Simulation summary

Crystal & Symmetry & Functional & Result \\
\hline
MgHfGa2 & P4/mmm & r²SCAN & elastic constant C13 63.03 GPa; elastic constant C33 192.1 GPa; elastic constant C44 61.87 GPa; Poisson's ratio (Hill average) 0.234; longitudinal speed of sound in a polycrystal 4.706 km/s; transverse speed of sound in a polycrystal 2.774 km/s \\
VPt2Ag & P4/mmm & HSE & elastic constant C13 137.8 GPa; elastic constant C33 250.2 GPa; elastic constant C44 78.50 GPa; Poisson's ratio (Hill average) 0.325; longitudinal speed of sound in a polycrystal 4.408 km/s; transverse speed of sound in a polycrystal 2.246 km/s \\
Ti3Al2 & R-3m & GGA-PBEsol & elastic constant C13 53.62 GPa; elastic constant C33 219.3 GPa; elastic constant C44 70.17 GPa; largest spin moment on one atom 0.385 μB; Poisson's ratio (Hill average) 0.316; longitudinal speed of sound in a polycrystal 6.695 km/s \\
LiZn2GaS4 & I-42m & GGA-PBEsol & elastic constant C13 52.65 GPa; elastic constant C33 86.52 GPa; elastic constant C44 40.02 GPa; Poisson's ratio (Hill average) 0.306; longitudinal speed of sound in a polycrystal 5.271 km/s; transverse speed of sound in a polycrystal 2.788 km/s \\
VZn2Al & P4/mmm & HSE & elastic constant C13 73.26 GPa; elastic constant C33 225.4 GPa; elastic constant C44 97.49 GPa; Poisson's ratio (Hill average) 0.221; longitudinal speed of sound in a polycrystal 6.228 km/s; transverse speed of sound in a polycrystal 3.727 km/s \\
YHfIr2 & P4/mmm & GGA-PBEsol & elastic constant C13 143.6 GPa; elastic constant C33 254.9 GPa; elastic constant C44 62.78 GPa; Drude plasma energy (mean over directions) 4.782 eV; Drude plasma energy (in the basal plane) 4.008 eV; Drude plasma energy (along c) 6.040 eV \\
CaPt2Sn & P4/mmm & HSE & elastic constant C13 102.4 GPa; elastic constant C33 135.5 GPa; elastic constant C44 30.47 GPa; Poisson's ratio (Hill average) 0.399; longitudinal speed of sound in a polycrystal 3.494 km/s; transverse speed of sound in a polycrystal 1.430 km/s \\
CsLiMgTe2 & I-4m2 & GGA-PBEsol & elastic constant C13 11.63 GPa; elastic constant C33 28.78 GPa; elastic constant C44 11.30 GPa; Poisson's ratio (Hill average) 0.236; longitudinal speed of sound in a polycrystal 2.912 km/s; transverse speed of sound in a polycrystal 1.710 km/s \\